{"formula": "ruthenium monosilicide", "sg": "Pm-3m", "case": "Ag_Si defect", "xc": "r2SCAN meta-GGA", "partial charge on silver from Bader analysis [e]": -0.01, "local magnetic moment on Ag [μB]": 0, "relaxation volume ΔV_rel [Å3]": 4.7, "d_min(Ag-Ru) [Å]": 2.64, "d_min(Ag-Si) [Å]": 2.89}
{"formula": "Cu", "sg": "Fm-3m", "case": "cleavage through a sheet of Ag on Cu sites in the (111) plane, 9.04 Ag per nm² or 1 per 2 primitive cells of the plane, neutral cell, cut between atomic planes 2.06 Å apart, with Ag on the relaxed surface after cleaving", "xc": "r2SCAN meta-GGA", "partial charge on silver from Bader analysis [e]": -0.08, "shortest Ag-Ag interatomic distance [Å]": 2.527, "signed perpendicular distance Δz of Ag above the outermost atom of the host [Å]": 0.41}